| compound | symmetry | case | theory | net spin moment [Bohr magnetons per atom] |
|---|---|---|---|---|
| Co2 Ru1 | #164 | at the lattice parameters of RuIr2 | LDA | 1.17 |